amorphous Hf58La42 oxide was studied in r2SCAN+rVV10 (remark: a learned potential made the glass), where its density equals 8.027 g/cm³, its Young's modulus equals 109 GPa, its mean coordination of the cations equals 6.63, its mean bond length equals 2.285 Å and its formation energy equals -3.76 eV/atom.